Computed values

Formula	Symmetry	System	Functional	Mean atomic volume [Å³ per atom]
Sn2Bi2Te4S	Cm	-	SevenNet-l3i5 (machine-learned potential)	34.4
SiTe2	I-42d	uniaxial strain ∥ [001]: +1.6%	GGA-PBEsol	32.3
AgCuZnSiSe4	I-4	-	HISS	22.7
HfNbCr4	F-43m	-1.5% biaxial strain in the (110) plane	GGA-PBEsol	13.7